Computed values

Ca6PtAu in Amm2 by DFT (r2SCAN) → reflectance (450 nm) 56 %, reflectance (550 nm) 67 %, reflectance (633 nm) 68 %, reflectance (650 nm) 68 %
Cu4ScY2Ge2Si2 in Immm, #71 by DFT (r2SCAN) (remark: metallic, and in good metals electrons carry most of the heat) → bulk over shear modulus 1.40, longitudinal sound speed 5.99 km/s, transverse sound speed 3.62 km/s, mean sound speed 4.00 km/s, Debye temperature 468 K, minimum lattice thermal conductivity 1.1 W/(m K)